[r2SCAN+rVV10] amorphous Al2O3 with 7.2 F per nm², surface Al atom (bonded to F and 4 O; 2.0 Å below the surface's top heavy atom) (remark: one small patch, and a learned potential made the glass; the surface is metastable, as it has a lower form): d_Al-F = 1.78 Å, shortest Al-O bond distance = 1.80 Å, longest Al–O bond length = 1.88 Å